First-principles data

amorphous SiO2 with 4.1 OH per nm², reaction O-H* + HfCp(NMe2)3 → O-Hf(C5H5)(NMe2)2* + HNMe2 (HfCp(NMe2)3 = (cyclopentadienyl)tris(dimethylamido)hafnium) at a full inhibitor layer of methanesulfonic acid (bound by MeSO3H + OH* → CH3SO3* + H2O; 3.4 per nm²), 1.45 nm² cell | optB88-vdW//r²SCAN+rVV10 (remark: not checked against measurements; a spectator ligand has slipped on or left its metal; one patch of a glass that a learned potential made; the slab has a lower form) | reaction energy (from the separated reactants to the adsorbed products): 0.31 eV | reaction energy (from the separated reactants to the separated products): 0.99 eV
interstitial oxygen in amorphous InGaZnO4, at a site where it rests at charge 0 as a peroxide ion, with O bonded to In at 2.15 Å, Ga at 2.20 Å, In at 2.30 Å, and O bonded to Ga at 1.95 Å, Zn at 2.13 Å, Fermi level at the conduction band minimum, against ½O2 | HISS (remark: a learned potential made the glass; not checked against measurements, and a related check on crystals missed; one site in one model) | formation energy (charge 0): 0.77 eV
monoclinic HfO2 in P21/c, S_O center, charge -1, spin 1/2, on the O site with 3 Hf at a mean 2.08 Å, about C1 symmetry, nucleus: Hf with 7 O at 2.06 to 2.27 Å, 3.13 Å from the atom with the most spin | HSE06 hybrid DFT (remark: hardly checked against measurements for such a metal; the orbital term is left out, and may be large; the isotropic part lacks core polarization) | principal ¹⁷⁷Hf hyperfine value (smallest in size): -10.4 MHz | principal ¹⁷⁷Hf hyperfine value (middle in size): -26.2 MHz | principal ¹⁷⁷Hf hyperfine value (largest in size): -30.7 MHz